Calculated properties

hexagonal gallium(III) nitride (GaN) in P6$_{3}$mc, Si_Ga at the perfect basal screw dislocation, Burgers vector 1/3⟨11-20⟩, line along ⟨11-20⟩, core structure: shuffle set, in the middle of a six-membered ring, one defect per 12.7 Å of line | DFT-r2SCAN | distance from Si to its nearest atom (in the bulk, charge +1) 1.78 Å | Löwdin charge of Si (in the bulk, charge +1) 1.46 e